{"formula": "A15 V3Ge", "sg": "Pm-3n", "case": "Mo substituting for V, 4.17% Mo", "xc": "GGA-PBEsol", "DOS near EF (about ±0.4 eV) [states/eV per atom]": 1.234}
{"formula": "Sr₂SnBiO₆", "sg": "#225", "xc": "AM05", "DOS near EF (about ±0.4 eV) [states/eV per atom]": 0.105}
{"formula": "PtSeTe", "sg": "P3m1", "xc": "r2SCAN+rVV10", "DOS near EF (about ±0.4 eV) [states/eV per atom]": 0.308}
{"formula": "BaYIn2", "sg": "P4/mmm", "case": "neutral Ba vacancy, 32-atom cell", "xc": "HSE", "DOS near EF (about ±0.4 eV) [states/eV per atom]": 0.524}
{"formula": "WTiMo₂Se₇S", "sg": "#1", "case": "far configuration", "xc": "LDA", "DOS near EF (about ±0.4 eV) [states/eV per atom]": 0.386}
{"formula": "CuAl2-type iron digermanide", "case": "lithium atom occupying an iron lattice site, substitution level 1/8", "xc": "r²SCAN", "DOS near EF (about ±0.4 eV) [states/eV per atom]": 0.385, "degree of spin polarisation around EF [%]": -7.00, "total magnetic moment per cell [μ_B]": 10.45, "highest spin magnetic moment among all atomic sites [μ_B]": 2.258}
{"formula": "Ti4Co3NiSi4", "sg": "Pm", "xc": "OFR2", "DOS near EF (about ±0.4 eV) [states/eV per atom]": 0.740}
{"formula": "Pd₇SnP₂Te₂", "sg": "#139", "case": "arsenic atom occupying a tellurium lattice site, substitution level 1/4", "xc": "AM05", "remark": "doubtful: the average over energy may be far from the value at the Fermi level itself, and can even change the other way", "DOS near EF (about ±0.4 eV) [states/eV per atom]": 0.389}